First-principles data

melt-quenched amorphous InGaZnO₄ (quench rate 270 K/ps), O atom (bonded to 1 In, 2 Ga and 1 Zn; 3.79 Å from the defect) at an O vacancy (charge +2; the missing O was bonded to 2 In and 1 Ga; nearest metals Ga at 2.1 Å, In at 2.4 Å, In at 2.8 Å, Ga at 3.5 Å and In at 3.8 Å) / HSE06 on r2SCAN geometries (remark: such values missed their lab check; a learned potential made the glass; includes a lasting rearrangement of the glass) / quadrupole coupling C_Q of ¹⁷O: -2.60 MHz